Relaxed structures from a DFT study of these cases:
- interstitial O in CaSi2 (R-3m)
- interstitial O next to a vacancy of Ca in CaSi2 (R-3m)
- interstitial O next to a vacancy of Si in CaSi2 (R-3m)
- off-center O on Si's site in CaSi2 (R-3m)

They can include metastable forms and reference structures, such as a clean host or a free molecule. Learned potentials proposed many of the starting structures, and made any amorphous part.

A periodic cell (Ca64OSi127), relaxed in r2SCAN:
192
Lattice="7.7393 13.4049 0 7.7393 -13.4049 0 0 -8.9366 -20.207" pbc="T T T"
Si 7.77 -20.09 -19.809
Si 5.812 -16.74 -19.771
Si 9.703 -16.734 -19.774
Si 3.875 -13.402 -19.794
Si 7.745 -13.395 -19.792
Si 11.63 -13.376 -19.805
Si 1.952 -10.055 -19.771
Si 5.815 -10.053 -19.792
Si 9.689 -10.045 -19.809
Si 13.568 -9.995 -19.845
Si 3.903 -6.689 -19.774
Si 7.774 -6.699 -19.805
Si 11.672 -6.711 -19.845
Si 9.742 -3.36 -19.831
Si 5.882 -3.306 -19.763
Si 7.766 0.064 -19.831
Ca 7.748 -15.632 -17.772
Ca 5.806 -12.287 -17.77
Ca 9.68 -12.281 -17.78
Ca 3.88 -8.932 -17.772
Ca 7.748 -8.935 -17.78
Ca 11.617 -8.932 -17.787
Ca 1.952 -5.575 -17.777
Ca 5.833 -5.572 -17.778
Ca 9.711 -5.589 -17.799
Ca 13.561 -5.58 -17.782
Ca 3.895 -2.216 -17.778
Ca 7.792 -2.204 -17.79
Ca 11.621 -2.227 -17.767
Ca 9.686 1.125 -17.767
Ca 5.82 1.151 -17.799
Ca 7.753 4.48 -17.782
Si 7.742 -17.874 -15.631
Si 5.804 -14.522 -15.622
Si 9.676 -14.519 -15.633
Si 3.87 -11.171 -15.622
Si 7.737 -11.172 -15.63
Si 11.608 -11.168 -15.635
Si 1.936 -7.816 -15.631
Si 5.809 -7.819 -15.633
Si 9.676 -7.822 -15.635
Si 13.546 -7.818 -15.634
Si 3.878 -4.463 -15.636
Si 7.753 -4.465 -15.641
Si 11.613 -4.472 -15.631
Si 5.814 -1.107 -15.641
Si 9.68 -1.114 -15.621
Si 7.738 2.239 -15.631
Si 7.741 -15.64 -14.678
Si 5.803 -12.289 -14.67
Si 9.673 -12.286 -14.68
Si 3.87 -8.935 -14.678
Si 7.74 -8.938 -14.68
Si 11.61 -8.936 -14.681
Si 1.94 -5.582 -14.681
Si 5.813 -5.583 -14.687
Si 9.678 -5.59 -14.683
Si 13.546 -5.587 -14.678
Si 3.876 -2.228 -14.687
Si 7.74 -2.234 -14.681
Si 11.609 -2.24 -14.671
Si 5.802 1.122 -14.683
Si 9.669 1.12 -14.671
Si 7.739 4.471 -14.678
Ca 7.734 -17.879 -12.534
Ca 5.792 -14.533 -12.526
Ca 9.662 -14.527 -12.535
Ca 3.854 -11.176 -12.526
Ca 7.726 -11.178 -12.531
Ca 11.593 -11.174 -12.529
Ca 1.927 -7.822 -12.534
Ca 5.794 -7.828 -12.535
Ca 9.663 -7.832 -12.529
Ca 13.535 -7.825 -12.528
Ca 3.871 -4.468 -12.546
Ca 7.731 -4.486 -12.537
Ca 11.594 -4.491 -12.527
Ca 5.785 -1.116 -12.537
Ca 9.652 -1.13 -12.521
Ca 7.712 2.233 -12.527
Si 7.715 -13.416 -10.514
Si 5.783 -10.069 -10.514
Si 9.647 -10.069 -10.508
Si 3.854 -6.7 -10.528
Si 7.721 -6.733 -10.506
Si 11.587 -6.737 -10.485
Si 1.93 -3.366 -10.528
Si 5.798 -3.355 -10.529
Si 9.647 -3.387 -10.504
Si 13.519 -3.378 -10.522
Si 3.834 -0.001 -10.506
Si 7.695 -0.005 -10.504
Si 11.577 -0.018 -10.516
Si 5.764 3.349 -10.485
Si 9.639 3.343 -10.522
Si 7.721 6.692 -10.51
Si 7.723 -15.664 -9.738
Si 5.775 -12.305 -9.695
Si 9.632 -12.292 -9.666
Si 7.715 -8.971 -9.666
Si 3.84 -8.939 -9.738
Si 1.919 -5.595 -9.701
Si 5.793 -5.585 -9.712
Si 9.65 -5.625 -9.672
Si 13.522 -5.606 -9.687
Si 11.581 -2.262 -9.708
Si 3.864 -2.244 -9.712
Si 7.722 -2.244 -9.692
Si 5.758 1.116 -9.672
Si 9.636 1.106 -9.708
Si 7.711 4.46 -9.687
Si 11.56 -8.965 -9.635
Ca 5.753 -7.798 -7.708
Ca 3.856 -4.476 -7.671
Ca 7.726 -4.482 -7.662
Ca 11.577 -4.511 -7.653
Ca 1.927 -1.173 -7.708
Ca 13.52 -1.178 -7.711
Ca 5.786 -1.121 -7.662
Ca 9.662 -1.124 -7.674
Ca 7.687 2.228 -7.653
Ca 11.544 2.244 -7.711
Ca 9.661 5.57 -7.676
Ca 7.719 8.933 -7.676
Ca 9.593 -7.88 -7.577
Ca 3.777 2.194 -7.577
Ca 5.766 5.563 -7.647
Ca 7.639 -11.229 -7.54
Si 7.738 -13.608 -5.71
Si 5.628 -9.954 -5.71
Si 11.614 0.003 -5.567
Si 11.55 -6.773 -5.487
Si 3.841 -6.677 -5.537
Si 7.731 -6.705 -5.502
Si 1.942 -3.389 -5.537
Si 5.784 -3.363 -5.522
Si 9.662 -3.357 -5.519
Si 13.492 -3.392 -5.532
Si 3.863 -0.006 -5.502
Si 7.728 -0.007 -5.519
Si 5.714 3.335 -5.487
Si 9.613 3.327 -5.532
Si 7.711 6.686 -5.529
Si 9.272 -10.286 -5.069
Si 5.757 -7.806 -4.649
Si 3.854 -4.477 -4.563
Si 7.722 -4.464 -4.572
Si 11.574 -4.518 -4.566
Si 1.923 -1.165 -4.649
Si 5.8 -1.134 -4.572
Si 9.686 -1.11 -4.586
Si 13.562 -1.134 -4.642
Si 7.679 2.229 -4.566
Si 11.604 2.258 -4.642
Si 5.779 5.57 -4.553
Si 9.657 5.573 -4.593
Si 7.72 8.928 -4.593
Si 9.625 -7.881 -4.496
Si 3.791 2.222 -4.496
O 8.355 -10.816 -3.692
Ca 7.913 -13.017 -2.811
Ca 6.227 -10.097 -2.811
Ca 3.886 -6.725 -2.454
Ca 1.923 -3.326 -2.454
Ca 13.564 -3.306 -2.461
Ca 11.659 0.029 -2.489
Ca 9.724 3.346 -2.461
Ca 7.737 -6.67 -2.421
Ca 11.611 -6.685 -2.4
Ca 5.8 -3.354 -2.429
Ca 9.682 -3.341 -2.432
Ca 3.896 -0.018 -2.421
Ca 7.752 0.001 -2.432
Ca 5.82 3.344 -2.4
Ca 7.745 6.706 -2.438
Ca 9.801 -9.98 -2.216
Si 13.618 1.16 -0.544
Si 11.692 4.444 -0.484
Si 7.76 11.254 -0.484
Si 7.747 -8.902 -0.383
Si 5.809 -5.581 -0.399
Si 9.687 -5.565 -0.39
Si 3.876 -2.232 -0.399
Si 7.749 -2.228 -0.408
Si 11.633 -2.205 -0.427
Si 1.968 1.106 -0.383
Si 5.828 1.118 -0.39
Si 9.712 1.123 -0.427
Si 7.785 4.476 -0.409
Si 9.688 7.828 -0.419
Si 5.834 7.856 -0.409
Si 3.951 4.515 -0.316
